First-principles data

r2SCAN+rVV10 run on amorphous HfO2 with 6.7 OH/nm², HfCl4 adsorbed on a full inhibitor layer of CF3C2H4SH (bound by CF3C2H4SH + OH* → C3H4SF3* + H2O; 3.3 per nm²), cell footprint 1.19 nm² (remark: one patch of a glass that a learned potential made) finished: shortest adsorbate–surface Cl–Hf distance (Cl of the adsorbate, Hf of the surface) = 2.83 Å, minimum Hf(molecule)–S(inhibitor) distance = 2.78 Å, z(Hf, precursor) − z(top heavy atom, undisturbed layer) = -2.7 Å, net Bader charge of the adsorbed molecule = -0.11 e